Computed values

ordered Hf<sub>0.5</sub>Zr<sub>0.5</sub>O<sub>2</sub> in I4<sub>1</sub>/a, (110) face, 3.6 Å slab by WC (remark: doubtful: it includes the strain energy of another functional's geometry) => surface energy σ 1.1 J/m2